Simulation summary

* tetragonal ZrOS (P4/nmm, #129), (100) slab, 10.7-Å-thick slab: revPBE (remark: doubtful: it includes the strain energy of another functional's geometry) surface energy γ 0.6 J/m2
* cuprite-type Ag2O, (111) slab, 5.6-Å-thick slab: LAK (remark: doubtful: it includes the strain energy of another functional's geometry) surface energy γ 0.6 J/m2